Calculated properties

| crystal | symmetry | method | result |
|---|---|---|---|
| Bi1 Lu1 O6 Y2 | #146 | HSE06 | net spin moment 0.00 μB per atom |
| Li7 Na3 S5 | #8 | r²SCAN+rVV10 | V/N 16.6 Å³/atom |
| B1 Mg1 Rh1 | #216 | r2SCAN | density ρ 5.48 g/cm^3; cohesive energy 4.07 eV atom⁻¹; density of states at the Fermi level 0.37 per eV per atom |
| SeO2 | Pbcm | r²SCAN+rVV10 | net spin moment 0.00 μB per atom |